{"formula": "SiO2(101) surface in the α-cristobalite phase with a silanol number of 4.9 OH/nm² (single silanols)", "case": "etch step (*O)3TiF + HF(g) + H2O(g) → (*O)2TiF2···*OH + H2O(g) (HF adding across the Ti-O back bond, with H2O as the proton's relay; Ti in place of the reacting Si atom), 1.63 nm² cell", "xc": "r2SCAN+rVV10", "remark": "not checked against measurements; a lower adsorbed state, with the proton already passed, may exist", "total adsorption energy of the two co-adsorbed reactants (negative for exothermic adsorption) [eV]": -1.62}
{"formula": "the reaction CH2CHCCH* → CH2CHCC* + H* on Al/Co-terminated CoAl(110)", "xc": "r2SCAN+rVV10//rev-vdW-DF2", "remark": "not checked against measurements; the slab's lower magnetic state isn't used", "Δ_rE for separately adsorbed species [eV]": 0.06}
{"formula": "the reaction Ru(dmbd)* → Ru(CH3C(CH)C(CH2)CH3)* + H* on Ru(10-15)", "case": "dmbd: 2,3-dimethylbutadiene", "xc": "RPBE//rev-vdW-DF2", "barrier height from the adsorbed reactant to the transition state [eV]": 0.78}
{"formula": "4H-SiC", "case": "Si-site Mn, 4H polytype, charge 0, spin 3/2, on the hexagonal site of Si, about C3v symmetry, nucleus: C with 4 Si at 1.87 to 1.89 Å, 4.76 Å from the atom with the most spin, mean of 3 alike", "xc": "HSE06", "remark": "may be spin-contaminated", "¹³C Fermi contact term a [MHz]": 1.82, "¹³C anisotropic hyperfine parameter b (A∥ = a + 2b) [MHz]": 0.31, "atomic spin population (Voronoi partitioning) [electrons]": 0.005, "s-projected spin magnetization within the atom's PAW sphere [electrons]": 0.001, "p contribution to the site's PAW-sphere spin magnetisation [electrons]": 0.002}